Computed values

When 2H-TaS2 in P63/mmc is calculated with r2SCAN meta-GGA, the DOS within ~0.2 eV of EF is 0.714 states/eV per atom.

When FePSe₃ in R3̄ is calculated with DFT-LDA (remark: doubtful), the DOS within ~0.2 eV of EF is 0.585 states/eV per atom.

We ran GGA-PBEsol on a (1 0 0)-oriented Ni₃Ru surface in Pmmn (8.2 Å thin film) and found that its DOS within ~0.2 eV of EF is 1.716 states/eV per atom.

We ran GGA-PBE on a slab model of the (001) surface of Al₄Ga (t_film ≈ 12 Å, surface ∥ parent {311}_cubic, outermost Al → Tl) and found that its DOS within ~0.2 eV of EF is 0.390 states/eV per atom.